First-principles data

HfCp(NMe2)3 adsorbed on Co(0001), with a full layer of H in fcc hollows, intact molecule, surface coverage 1.19 nm^-2; r2SCAN+rVV10; shortest adsorbate-surface H(ads)···Co(surf) contact (non-bonded) 2.81 angstrom; largest change in Hf–C bond distance upon adsorption -0.067 angstrom; largest change in Hf–N bond distance upon adsorption 0.031 angstrom; largest change in C–N bond distance upon adsorption -0.010 angstrom